Simulation summary

With r²SCAN, we obtain for La2Pd3AuSi4 (space group P-4m2) a R(450 nm) of 46 %, a R(550 nm) of 46 %, a R(633 nm) of 50 % and a R(650 nm) of 50 %.

Calculations on ScMgNi (space group I4mm) with r²SCAN yield a R(450 nm) of 51 %, a R(550 nm) of 41 %, a R(633 nm) of 50 % and a R(650 nm) of 51 %.

With r²SCAN, we obtain for SrPtGe2 (space group Cmcm) a R(450 nm) of 43 %, a R(550 nm) of 42 %, a R(633 nm) of 46 % and a R(650 nm) of 47 %.

With r²SCAN, we obtain for Th<sub>4</sub>Ge<sub>3</sub>N<sub>2</sub> (space group C2/m) a R(450 nm) of 44 %, a R(550 nm) of 40 %, a R(633 nm) of 43 % and a R(650 nm) of 44 %.

Calculations on HfZr<sub>3</sub>BN<sub>3</sub> (space group Pm-3m) with r²SCAN yield a R(450 nm) of 35 %, a R(550 nm) of 45 %, a R(633 nm) of 51 % and a R(650 nm) of 50 %.

Calculations on tetragonal BaRuGa₂Al (space group P4/mmm) with r²SCAN yield a R(450 nm) of 43 %, a R(550 nm) of 45 %, a R(633 nm) of 42 % and a R(650 nm) of 42 %.

Calculations on SrAuZn<sub>3</sub> (space group I4mm) with r²SCAN yield a R(450 nm) of 68 %, a R(550 nm) of 73 %, a R(633 nm) of 77 % and a R(650 nm) of 78 %.

Calculations on Nb5WMo4 (space group P4/mmm) with r²SCAN yield a R(450 nm) of 57 %, a R(550 nm) of 53 %, a R(633 nm) of 57 % and a R(650 nm) of 59 %.

With r2SCAN+rVV10, we obtain for ordered Ta<sub>0.5</sub>Nb<sub>0.5</sub>Te<sub>2</sub> (space group P-6m2) a R(450 nm) of 38 %, a R(550 nm) of 36 %, a R(633 nm) of 35 % and a R(650 nm) of 35 %.

Calculations on Ca<sub>2</sub>Tl<sub>2</sub>N (space group P-3m1) with r²SCAN yield a R(450 nm) of 58 %, a R(550 nm) of 61 %, a R(633 nm) of 58 % and a R(650 nm) of 60 %.

Calculations on Mg3Ni2Sn2 (space group R-3m) with r²SCAN yield a R(450 nm) of 52 %, a R(550 nm) of 56 %, a R(633 nm) of 55 % and a R(650 nm) of 56 %.

Calculations on Sc3PtAu2 (space group P4/mmm) with r²SCAN yield a R(450 nm) of 22 %, a R(550 nm) of 36 %, a R(633 nm) of 55 % and a R(650 nm) of 58 %.

With r²SCAN, we obtain for Pt<sub>2</sub>TiGa (space group Pmmn) a R(450 nm) of 51 %, a R(550 nm) of 48 %, a R(633 nm) of 53 % and a R(650 nm) of 54 %.

Calculations on Ni<sub>2</sub>PtGe (space group P4/mmm) with r²SCAN yield a R(450 nm) of 61 %, a R(550 nm) of 67 %, a R(633 nm) of 68 % and a R(650 nm) of 69 %.

Calculations on CaAg<sub>2</sub>Sn<sub>2</sub> (space group I4/mmm) with r²SCAN yield a R(450 nm) of 50 %, a R(550 nm) of 44 %, a R(633 nm) of 42 % and a R(650 nm) of 41 %.

Calculations on SrIn4Ga3 (space group P4/mmm) with r²SCAN yield a R(450 nm) of 69 %, a R(550 nm) of 66 %, a R(633 nm) of 64 % and a R(650 nm) of 64 %.

With r²SCAN, we obtain for SrCu<sub>3</sub>Ge<sub>2</sub> (space group C2/m) a R(450 nm) of 42 %, a R(550 nm) of 50 %, a R(633 nm) of 54 % and a R(650 nm) of 56 %.

With r²SCAN, we obtain for IrAg<sub>2</sub>Zn<sub>8</sub> (space group Immm) a R(450 nm) of 56 %, a R(550 nm) of 54 %, a R(633 nm) of 59 % and a R(650 nm) of 60 %.

Calculations on Y6PtTe3S2 (space group C2/m) with r2SCAN+rVV10 yield a R(450 nm) of 24 %, a R(550 nm) of 28 %, a R(633 nm) of 31 % and a R(650 nm) of 31 %.

With r²SCAN, we obtain for YNi2IrB (space group P4/mmm) a R(450 nm) of 46 %, a R(550 nm) of 51 %, a R(633 nm) of 53 % and a R(650 nm) of 52 %.

With r²SCAN, we obtain for DyIrSi (space group Pnma) a R(450 nm) of 41 %, a R(550 nm) of 41 %, a R(633 nm) of 41 % and a R(650 nm) of 42 %.

With r²SCAN, we obtain for BaIn<sub>2</sub>Sn<sub>2</sub> (space group I4/mmm) a R(450 nm) of 60 %, a R(550 nm) of 58 %, a R(633 nm) of 56 % and a R(650 nm) of 57 %.

Calculations on Y<sub>4</sub>Rh<sub>2</sub>Ag (space group R-3m) with r²SCAN yield a R(450 nm) of 39 %, a R(550 nm) of 42 %, a R(633 nm) of 56 % and a R(650 nm) of 58 %.

With r²SCAN, we obtain for ZrCoNi4 (space group F-43m) a R(450 nm) of 51 %, a R(550 nm) of 59 %, a R(633 nm) of 67 % and a R(650 nm) of 68 %.

With r²SCAN, we obtain for TaV5Ir2 (space group P-4m2) a R(450 nm) of 62 %, a R(550 nm) of 67 %, a R(633 nm) of 66 % and a R(650 nm) of 67 %.

With r2SCAN+rVV10, we obtain for KCd<sub>4</sub>As<sub>3</sub> (space group R-3m) a R(450 nm) of 40 %, a R(550 nm) of 32 %, a R(633 nm) of 35 % and a R(650 nm) of 37 %.

With r²SCAN, we obtain for Y3Pd3Cu2 (space group Cmcm) a R(450 nm) of 46 %, a R(550 nm) of 49 %, a R(633 nm) of 55 % and a R(650 nm) of 56 %.

With r²SCAN, we obtain for ScV<sub>2</sub>Al<sub>20</sub> (space group Fd-3m) a R(450 nm) of 64 %, a R(550 nm) of 63 %, a R(633 nm) of 65 % and a R(650 nm) of 66 %.

Calculations on GaSiTe<sub>4</sub> (space group I-4) with r2SCAN+rVV10 yield a R(450 nm) of 32 %, a R(550 nm) of 30 %, a R(633 nm) of 24 % and a R(650 nm) of 23 %.

Calculations on CuSc<sub>6</sub>S<sub>5</sub> (space group C2/m) with r²SCAN yield a R(450 nm) of 33 %, a R(550 nm) of 51 %, a R(633 nm) of 60 % and a R(650 nm) of 61 %.

Calculations on Y<sub>8</sub>CTe<sub>3</sub>Se<sub>3</sub> (space group R-3m) with r2SCAN+rVV10 yield a R(450 nm) of 24 %, a R(550 nm) of 35 %, a R(633 nm) of 44 % and a R(650 nm) of 46 %.

With r²SCAN, we obtain for ThPtIn (space group P-62m) a R(450 nm) of 51 %, a R(550 nm) of 55 %, a R(633 nm) of 55 % and a R(650 nm) of 55 %.